Calculated properties

- 4H-silicon carbide: non-SCC DFTB (tight binding) energy relative to the R3m structure 3.43 meV/atom